Computed values

formula, space group, case, functional, remark, result
hexagonal Cu3Si, P63/mmc, "(0001) surface, 10.2 Å film", HSEsol, -, work function Φ 5.04 eV
TiCoSi, P-62m, "Mn substituting for Si (next to 6 Co and 3 Ti), 1 in 9", PBEsol, -, length of lattice vector a 5.948 angstrom; lattice parameter c 3.691 angstrom; average distance from the dopant site to its 9 nearest neighbors 2.383 angstrom; ΔV/V (per-atom volumes) 0.012 %
tetragonal TaAl, I41/amd, "(101) surface, 10.7 Å film", HSE03, doubtful: it includes the strain energy of another functional's geometry, surface energy γ 2.18 J m⁻²
orthorhombic Sr2Rh3Sb4, Fmmm, -, MACE-MPA-0 (machine-learned potential), -, cell volume per atom 24.9 Å3/atom
MgZn2-type ScTc2, -, "Zr_Sc center, 1 in 12", r2SCAN+SOC, -, average DOS within approximately ±0.4 eV of the Fermi level 0.849 states/eV per atom
chalcopyrite CuGaS2, -, "Te_Cu center, 1 in 8", HSE06, -, theoretical HOMO-LUMO gap 0.978 eV; total magnetic moment per cell 1 μ_B; maximum site-projected spin moment 0.236 μ_B
monoclinic ScNiF5, C2/c, "F_i[0] center, 28-atom cell", r2SCAN, not the ground state, total magnetic moment per cell 9 μ_B; maximum site-projected spin moment 2.000 μ_B
SnZnSe2, Pmmn, "neutral H interstitial, 32-atom cell", HSE06, -, theoretical largest energy gap near the Fermi level 0.370 eV; theoretical HOMO-LUMO gap 0.000 eV
tetragonal Mg4Ga2N, I41/amd, "(110) surface, 7.5 Å film", HSE06, -, work function Φ 3.65 eV
tetragonal Nb4W5Mo, P4/mmm, "(110) surface, 9.0 Å film", PBEsol, -, surface energy γ 3.07 J m⁻²
ScTeSe, Cmcm, "(010) surface, 21.7 Å film", PBEsol, doubtful, average DOS within approximately ±0.2 eV of the Fermi level 0.547 states/eV per atom
orthorhombic La3IrO7, Cmcm, -, r2SCAN, -, cell volume per atom 14.5 Å3/atom